crystal & space group & method & RPA energy relative to the other polymorph [meV per atom] \\
\hline
rock-salt zirconium nitride & #225 & the RPA on two polymorphs (on r2SCAN's orbitals) & 14 \\
calcite-type strontium carbonate & #167 & the RPA on two polymorphs (on r2SCAN's orbitals) & 60 \\
anatase hafnium oxide & #141 & the RPA on two polymorphs (on r2SCAN's orbitals) & 47 \\
ScF$_{3}$ (scandium fluoride) & #62 & the RPA on two polymorphs (on r2SCAN's orbitals) & 29 \\